crystal  space group  method  volume [Å³ per atom]
Rh3Pt3Zn2  #47  r2SCAN meta-GGA  14
Cs3CuZn2F9  #12  r²SCAN+U  16
Sr3BiAlO6  #14  r2SCAN meta-GGA  15
Heusler MgPd2In  -  r2SCAN meta-GGA  17